First-principles data

r2SCAN ΔSCF on r2SCAN+rVV10 geometries run on beta-Ga₂O₃ (010) (clean surface), surface Ga atom (bonded to 3 O, and to Cl of the adsorbate; 0.1 Å above the adsorbate-free surface's top heavy atom; Ga-O 1.81 to 1.91 Å, Ga-adsorbate Cl 2.22 Å) beside reacted ZrCl4 (split into Cl3Zr (on Ga and O) and Cl (on Ga)), coverage = 0.73/nm2 (remark: its lab check passed, but had no case like this; the surface is metastable, as it has a lower form; its calibration, in a metal, may not carry over; other products may be lower) finished: Ga 2p3/2 binding energy (referenced to the vacuum level of the adsorbate-free surface, calibrated to one measured line) = 1123.79 eV
HSE06 ΔSCF on r2SCAN+rVV10 geometries run on bare GaN(10-10), surface Ga atom (bonded to 3 N, and to Co of the adsorbate; 0.1 Å above the adsorbate-free surface's top heavy atom) beside intact adsorbed CoCp(CO)2, coverage 1.01 per nm² (remark: its lab check passed, but had no case like this; its calibration, in a metal, may not carry over) finished: Ga 2p3/2 binding energy (referenced to the vacuum level of the adsorbate-free surface, calibrated to one measured line) = 1122.05 eV
r2SCAN ΔSCF on r2SCAN+rVV10 geometries run on GaAs(110) (clean surface), surface Ga atom (bonded to 3 As, and to F of the adsorbate; 2.4 Å below the adsorbate-free surface's top heavy atom) beside reacted ClF3 (split into Cl (on As), F (on As) and 2 × F (on Ga)), coverage = 0.74/nm2 (remark: its lab check passed, but had no case like this; its calibration, in a metal, may not carry over; other products may be lower) finished: Ga 2p3/2 binding energy (referenced to the vacuum level of the adsorbate-free surface, calibrated to one measured line) = 1122.32 eV